## LaZn2 (space group Imma), +1.5% biaxial strain in the (010) plane
DFT-PBEsol results
DOS near EF (about ±0.2 eV): 0.823 states/eV per atom
strain energy Es: 1.668 meV per atom
mean in-plane normal stress in the tension-positive convention: 1.195 GPa

## Zr6RuRh (space group I4/mmm, No. 139)
MS-PBEl results
DOS near EF (about ±0.2 eV): 0.959 states/eV per atom

## Y3NiZn2Al3 (space group P-62m, No. 189), uniaxial [0001] strain of -1%
vdW-DF3-opt1 results
DOS near EF (about ±0.2 eV): 0.682 states/eV per atom
strain energy Es: 0.104 meV per atom
applied uniaxial stress (σ > 0 for tension): -0.303 GPa

## rhombohedral Bi (space group R-3m), +2.25% shear strain between [1-100] and [11-20]
DFT-PBEsol results
remark: doubtful: the k-mesh, or the interpolation on it, may be too coarse
DOS near EF (about ±0.2 eV): 0.098 states/eV per atom

## CaGe2P2 (space group R-3m, No. 166), under biaxial strain of +0.8% in the (0001) plane
DFT (LDA) results
DOS near EF (about ±0.2 eV): 0.089 states/eV per atom

## IrRhNiAg (space group Cmm2)
DFT-HSE06 results
DOS near EF (about ±0.2 eV): 0.460 states/eV per atom
spin polarisation near the Fermi level: -23.70 %
largest local magnetic moment (spin contribution): 1.275 μ_B

## Ti2Cr2C3 (space group R3m, No. 160)
mBEEF results
DOS near EF (about ±0.2 eV): 0.644 states/eV per atom
spin polarisation near the Fermi level: 15.31 %
largest local magnetic moment (spin contribution): 1.865 μ_B

## Ti2TaCu6 (space group P6/mmm, No. 191), at 6 GPa
vdW-DF-cx results
DOS near EF (about ±0.2 eV): 0.474 states/eV per atom

## Mo3Pt5 (space group Pmm2, No. 25), uniaxial [100] strain of +3.6%
DFT-HSE06 results
DOS near EF (about ±0.2 eV): 0.618 states/eV per atom

## VMo2C2 (space group R-3m)
r2SCAN+rVV10 results
DOS near EF (about ±0.2 eV): 0.521 states/eV per atom

## PtCu (space group Pmmn)
DFT-PBEsol results
DOS near EF (about ±0.2 eV): 0.622 states/eV per atom
average band velocity magnitude at EF: 4.460 10⁵ m/s

## Mg3YTe4 (space group Cmmm)
DFT-HSE06 results
DOS near EF (about ±0.2 eV): 0.283 states/eV per atom

## MgSc3S (space group Cmcm, No. 63)
DFT-r2SCAN results
DOS near EF (about ±0.2 eV): 0.802 states/eV per atom

## NiAuAgIn (space group F-43m, No. 216)
DFT-PBEsol results
DOS near EF (about ±0.2 eV): 0.433 states/eV per atom
average band velocity magnitude at EF: 8.419 10⁵ m/s

## MoW3 (space group Cmcm, No. 63), lattice parameters set to MoCr3 values
DFT (LDA) results
DOS near EF (about ±0.2 eV): 0.487 states/eV per atom

## Ti2Fe2Ir2SnAl (space group P-4m2, No. 115)
AM05 results
DOS near EF (about ±0.2 eV): 0.454 states/eV per atom
spin polarisation near the Fermi level: 86.55 %
largest local magnetic moment (spin contribution): 0.624 μ_B

## Ta2GaSe2 (space group R-3m, No. 166)
r2SCAN+D3(BJ) results
DOS near EF (about ±0.2 eV): 0.427 states/eV per atom

## NiPtBi3 (space group P21/m)
r2SCAN+rVV10 results
DOS near EF (about ±0.2 eV): 0.474 states/eV per atom

## Ti2VNi3 (space group R-3m, No. 166), uniaxial [1-100] strain of +2%
LDA (VWN) results
DOS near EF (about ±0.2 eV): 1.403 states/eV per atom

## Ga3As2Se (space group P-3m1, No. 164)
vdW-DF-cx results
DOS near EF (about ±0.2 eV): 0.376 states/eV per atom

## WCo (space group Pmma)
DFT-HSE06 results
DOS near EF (about ±0.2 eV): 0.630 states/eV per atom
average band velocity magnitude at EF: 5.073 10⁵ m/s
polycrystalline shear modulus in the Voigt-Reuss-Hill approximation: 99.09 GPa
Young's modulus E in the Hill approximation: 269.2 GPa
νH: 0.358
vL (polycrystal): 5.309 km s⁻¹

## MoPdNi2Ge2 (space group P4mm, No. 99), shear strain of +5.4% between the [110] and [001] directions
DFT-r2SCAN results
DOS near EF (about ±0.2 eV): 0.800 states/eV per atom
strain energy Es: 7.416 meV per atom
shearing stress (τ): 3.229 GPa

## nickel(IV) oxide (space group P42/mnm, No. 136)
DFT (LDA) results
DOS near EF (about ±0.2 eV): 0.976 states/eV per atom
spin polarisation near the Fermi level: -36.09 %
largest local magnetic moment (spin contribution): 0.220 μ_B

## Pd4Ag2Hg (space group Immm, No. 71)
DFT-PBEsol results
DOS near EF (about ±0.2 eV): 0.674 states/eV per atom